With DD-RSH-CAM with spin-orbit coupling, we obtain for Cs4ICl3 in P4/mmm a calculated smallest vertical gap relative to the band gap Eg, both from DD-RSH-CAM of 0.00 eV. Calculations on Cs2 Mn1 S2 in Ibam with PBE yield a volumetric mass density of 3.84 g/cc, an energy relative to competing phases of -38 meV/atom and a cohesive energy of the solid of 3.31 eV/atom. Calculations on Ni3 P2 Si2 in C2/m with PBE yield a volumetric mass density of 5.38 g/cc, an energy relative to competing phases of 76 meV/atom, a cohesive energy of the solid of 4.72 eV/atom and a D(EF) of 0.36 per eV per atom. Calculations on H1 Ti1 in P-42m with r²SCAN yield a volumetric mass density of 4.08 g/cc, a cohesive energy of the solid of 3.90 eV/atom and a D(EF) of 0.434 per eV per atom. With r2SCAN+U, we obtain for F4 Na1 W1 in P2/c a volumetric mass density of 5.65 g/cc and an energy relative to competing phases of 79 meV/atom. Calculations on F1 P4 Tl1 in P21/m with HSE06 yield a calculated direct band gap of 0.99 eV. Calculations on Mn2 Ni1 O6 Rb2 in C2/m with r²SCAN yield a mean atomic volume of 13.2 Å³ per atom. With r²SCAN, we obtain for Lu2 Sb2 Sn1 Zr4 in I4/mmm a mean atomic volume of 23.8 Å³ per atom. Calculations on Ba3Lu2O6 in I4/mmm with r²SCAN yield a ΔEf of -3.27 eV/atom. Calculations on B1 O3 Ti1 in C2/c with a test of r2SCAN+U's magnetic order (no splitting calculated) yield a mean altermagnetic spin-splitting energy calculated with the HSE06 hybrid functional of 0.000 eV. Calculations on Ba1 Ge3 Mg4 in P4/mmm with r²SCAN yield a mean atomic volume of 23.4 Å³ per atom. Calculations on Cs2Mn3S4 in Ibam with r²SCAN yield a volumetric mass density of 3.89 g/cc, an energy relative to competing phases of -87 meV/atom and a cohesive energy of the solid of 3.87 eV/atom. In experiments on it, the density is 3.86 g/cm³ (orthorhombic, single crystal, X-ray). Calculations on Pd1 Se1 in P42/m with r²SCAN yield a calculated energy gap of 0.00 eV. As measured, it has a band gap of 0.2 eV (B34, polycrystal, thermal gap, n-type). With PBE, we obtain for Sr(IO3)2 in P21 a ΔEf of -1.02 eV/atom. In experiments on Sr(IO3)2 (P-1), the formation enthalpy is -1019.2 kJ/mol, or -1.1737 eV/atom (298 K). Calculations on Be3 Nb2 S6 in Pm with r²SCAN yield a calculated direct band gap of 1.13 eV. With r2SCAN+rVV10, we obtain for Cs3 I1 Pt1 in Pm-3m a ΔEf of -0.65 eV/atom.